| Compound | Symmetry | Case | Theory | Computed Eg [eV] |
|---|---|---|---|---|
| Ga3PAsSb | P3m1 | (11-20) slab, film thickness 6.1 Å | PBEsol+D3 | 0.19 |